DFT results

crystal, symmetry, theory, CBM effective mass [m0], measured
Ge1 Li4 O10 Si1 V2, #115, r2SCAN+U, 5.40, -
C18H38N4O8, #2, r2SCAN+rVV10, 5.70, -
Br1 H2 O2 Y1, #11, r2SCAN+rVV10, 1.20, -
Ag3 Se4 Ta1, #215, r2SCAN+rVV10, 1.10, -
F6 Mg1 Mn1 Zn1, #163, r2SCAN+U, 0.53, -
Cs2Co3S4, Ibam, r²SCAN, 2.50, -
half-Heusler titanium nickel stannide, -, r²SCAN, 0.86, "electron mass 1.9 m_e (half-Heusler, polycrystal, 1.3e+19 carriers per cm³, 298 K, density-of-states, derived from Seebeck coefficient and carrier density, minor Ti6Sn5 and Sn phases, Seebeck and Hall)"
Na4 Np1 O4, #12, r²SCAN, 0.81, -
La4 Mg1 O12 Ti3, #2, r2SCAN+U, 4.90, -
F4 Mn1 Sn1, #5, r2SCAN+U+rVV10, 1.20, -
Cu3 Na2 O4, #12, r²SCAN, 2.80, -
Ca1 Cd1 F8 Na1 Y1, #119, r²SCAN, 0.64, -
Cl8 Eu1 Sr3, #139, r2SCAN+rVV10, 0.79, -
Ba2 O5 Te1, #5, r²SCAN, 0.61, -
Sr2LaMoO6, P21/c, r2SCAN+U, 1.50, -
Ca1 In1 Se4 Yb1, #62, r2SCAN+rVV10, 9.80, -
Li2O, Pnma, r²SCAN, 0.82, -
CrPO4, Pnma, r2SCAN+U, 4.50, -
Cd1 Cu4 S8 Sn2 Zn1, #111, r²SCAN, 0.12, -
C8H24Cl4N2Pb, #36, r2SCAN+rVV10, 0.73, -
BaPdCr2O8, P-3, r²SCAN, 6.10, -
CsKVCl6, Cm, r2SCAN+U+rVV10, 3.60, -
Cs4 O4 Rh1, #87, r2SCAN+rVV10, 14.00, -
Hf2Pd2AlSb, I-42d, r²SCAN, 0.58, -
NdSF, P4/nmm, r²SCAN, 0.40, -
Li4 Ni1 O8 Pd3, #12, r2SCAN+U, 0.64, -
Li1 N1 P1 Pa1, #129, r²SCAN, 0.80, -
C12H10Dy2O16, #2, r2SCAN+rVV10, 6.50, -
C7H13Cl3HgN2, #9, r2SCAN+rVV10, 2.70, -
Al6 Cd4 Mo1 O16, #217, r²SCAN, 0.53, -
Ga1 Nb1 O12 P2 S1, #9, r²SCAN, 4.50, -
La2Al4O9, Pbam, r²SCAN, 4.70, -